Within HSE06, the MgSc3In2 (110) surface (P4/mmm) (t_film = 7.5 Å) is found to have a theoretical E_gap of 0.00 eV.
Pb2HgS3 (C2/m) was studied in LDA, where its electron effective mass m* equals 0.20 mₑ.
the Y3Cu2Al (110) surface (P4/mmm) (t_film = 9.7 Å) was studied in r²SCAN+D3(BJ)-ATM, where its E_surf equals 1.32 J/m².
the Ba2Ta2O7 (110) surface (C2/m) (t_film = 18.6 Å) was studied in LDA (remark: doubtful: it includes the strain energy of another functional's geometry), where its E_surf equals 0.56 J/m².
Within MACE-MPA-0 (machine-learned potential), Pt substituting for Cu (site 1 of 2) in Cu3AsS4 (I-42m) (1 in 12) is found to have an energy of substitution of 0.74 eV.
H(O) in Sr4Bi2O (P21/m) (site fraction 1/4) was studied in HSE06 (remark: doubtful: a hybrid seldom loses a moment, so this one has probably kept a false state from its start), where its theoretical maximum gap around the Fermi energy equals 0.549 eV, its theoretical electronic gap between occupied and empty levels equals 0.000 eV, its net magnetic moment of the simulation cell (spin only) equals 0.000 Bohr magnetons and its maximum site-projected spin moment equals 0.000 Bohr magnetons.
Within vdW-DF-C09, the Rh4Co (110) surface (I4/m) (t_film = 12.5 Å) is found to have a mean density of states in a window of roughly ±0.2 eV centred on EF of 1.685 states/eV per atom, a spin polarization near EF of -9.91 % and a maximum site-projected spin moment of 1.693 Bohr magnetons.
the Pb4SnSSe4 (100) surface (I4/m) (t_film = 14.3 Å) was studied in r²SCAN, where its E_surf equals 0.32 J/m².